Computed values

compound  space group  case  method  remark  result
Ni2HfGe2  P4/nmm  -  DFT-LDA  -  density of electronic states g(E) within roughly 0.2 eV on either side of the Fermi level 0.458 states/eV per atom
Co8ZrSc3  R3m, No. 160  point defect Hf_Sc (next to 12 Co, 1 Sc and 3 Zr), 1 out of 9  optB86b-vdW  doubtful: it includes the strain energy of another functional's geometry  ΔE_sub 0.0 eV
SnZrHfS2Te3Se  Cm, No. 8  -  DFT-LDA  -  density of electronic states g(E) within roughly 0.4 eV on either side of the Fermi level 0.380 states/eV per atom
InAu2SbBi2  R3m, No. 160  (11-20) facet, 7.1 Å slab  DFT (PBEsol)  -  mean NN distance 2.833 Å; slab thickness between the outermost nuclei 4.943 Å; minimum atomic pair distance r_min 2.723 Å